First-principles data

## the gas-phase dissociation HfCp2Br⁺ → HfCpBr + Cp⁺
ωB97M-V//ωB97X-D3(BJ) results
remark: not checked against measurements; a ground state's spin is unsure; spin-contaminated
dissociation energy at 0 K: 6.98 eV

## Al (space group Fm-3m), in shear on (110) along [001], other stresses relaxed
DFT-r2SCAN results
true shear stress (at 1.4% shear strain): 0.67 GPa
true shear stress (at 3.5% shear strain): 1.66 GPa
true shear stress (at 7% shear strain): 3.29 GPa
true shear stress (at 10.5% shear strain): 4.93 GPa
true shear stress (at 14% shear strain): 6.40 GPa
true shear stress (at 17.5% shear strain): 7.72 GPa

## amorphous HfO2 with 6.7 F/nm², ligand transfer F* + SiBr4 → Br* + SiFBr3, which hands Br to a top Hf atom (originally bonded to 5 F and 1 O), periodic surface cell, 1.19 nm² in area
transition-state theory on r²SCAN+rVV10 results
remark: this method missed its lab check on barriers; a higher saddle may lie on the way; one patch of a glass that a learned potential made; the barrier may be largely the molecule's release from another site; the surface is metastable, as it has a lower form
log10 of the rate of crossing the barrier in s⁻¹ (from the gas at 1 Torr, per free site, 150 °C): -1.7
log10 of the rate of crossing the barrier in s⁻¹ (from the gas at 1 Torr, per free site, 250 °C): -1.4
log10 of the rate of crossing the barrier in s⁻¹ (from the gas at 1 Torr, per free site, 350 °C): -1.2
log10 of the rate constant of crossing the barrier in s⁻¹ (from the adsorbed state, 150 °C): 1.6
log10 of the rate constant of crossing the barrier in s⁻¹ (from the adsorbed state, 250 °C): 3.5
log10 of the rate constant of crossing the barrier in s⁻¹ (from the adsorbed state, 350 °C): 4.8

## interstitial O in non-crystalline In-Zn oxide of metal ratio In:Zn = 1:2, at a site where it rests at charge 0 as a peroxide ion, with O bonded to Zn at 2.00 Å, Zn at 2.07 Å, In at 2.24 Å, and O bonded to In at 2.19 Å, In at 2.51 Å
HISS results
remark: a learned potential made the glass; not checked against measurements, and a related check on crystals missed; one site in one model
transition level below conduction band (0/-2): 1.22 eV
transition level above valence band (0/-2): 1.82 eV

## (0001) twin boundary in TaN of WC structure type
RPBE results
remark: not checked against measurements
grain boundary energy: 0.312 J/m²

## net deposition reaction TiBr4 (g) + 4⁄3 Si3H8 (g) -> TiSi2 (s) + 2 SiBr2 (g) + 16⁄3 H2 (g)
ωB97M-V with measured sublimation enthalpies and rev-vdW-DF2's formation energy of the solid results
remark: this method missed its lab check
reaction enthalpy at 298 K: 1.01 eV

## reaction of adsorbed Al(CH3)3Cl with adsorbed MoO2Cl to form adsorbed Al(CH3)2Cl and MoO2(CH3)Cl on Mo(111)
harmonic transition-state theory on r²SCAN+rVV10//rev-vdW-DF2 results
remark: the same calculation in rev-vdW-DF2 missed its lab check on barriers; close to its periodic image, so may depend on the cell's size; the barrier may be far too high, as the path may not begin at the reactant's lowest pose; only an estimate, as no saddle converged; further bonds break past the saddle
log10 of the forward rate constant in s⁻¹ (200 °C, per site at unit coverages): 2.3
log10 of the forward rate constant in s⁻¹ (300 °C, per site at unit coverages): 4.1
log10 of the forward rate constant in s⁻¹ (400 °C, per site at unit coverages): 5.5
log10 of the backward rate constant in s⁻¹ (300 °C, per site at unit coverages): -7.2

## amorphous In-Ga-Zn oxide (In:Ga:Zn = 1:1:2), In atom (bonded to 5 O; 2.74 Å from the defect) at interstitial H (charge +1; as a hydroxyl; nearest metals In at 2.5 Å, Zn at 2.5 Å, In at 2.7 Å, In at 2.7 Å and Zn at 2.7 Å)
DFT-r2SCAN results
remark: such values missed their lab check, which had only other elements; a learned potential made the glass; the sign means little, as η is near 1
quadrupole coupling C_Q of ¹¹⁵In: -185 MHz
field-gradient asymmetry η: 0.91